DFT results

chain-C6 adsorbed on Si-terminated tetragonal WSi2(112), chain-C6: a chain of bare carbon atoms
functional: rev-vdW-DF2
q_ads (Bader): -5.94 e
work function change upon adsorption at one adsorbate per 1.24 nm²: -0.08 eV
highest harmonic vibrational frequency of the adsorbate: 1299 1/cm

SiH3SiH* → SiH3* + SiH* on Si-terminated C54-TiSi2(111)
functional: rev-vdW-DF2
remark: the saddle has no imaginary mode on a rigid slab
d(Si–Si) at the saddle point for the bond being cleaved: 2.60 Å
total net Bader charge of the adsorbed species in the TS geometry: -0.45 e
zero-point energy contribution to the forward activation barrier: -0.06 eV